First-principles data

Q: What does r2SCAN molecular dynamics give for the recoil ejection of SiHCl2 from the surface of Si(100)-(2×1):H surface (initially one H per dimer atom) with HCl added at a coverage of 2.5 nm⁻² (4.356 eV center-of-mass recoil of SiHCl2 along the outward normal, with its Si atom 1.08 Å below the highest atom and 1 Si-Si bond to the substrate, cell area 1.18 nm², T = 0 K, one trajectory)?
A: The local moment μ(SiHCl2) (within atomic spheres, t = 18.39 fs) is 0.00 μ_B, the local moment μ(SiHCl2) (within atomic spheres, t = 38.19 fs) is 0.00 μ_B, the local moment μ(SiHCl2) (within atomic spheres, t = 62.39 fs) is 0.00 μ_B, the local moment μ(SiHCl2) (within atomic spheres, t = 95.39 fs) is 0.00 μ_B and the local moment μ(SiHCl2) (within atomic spheres, t = 152.59 fs) is 0.38 μ_B.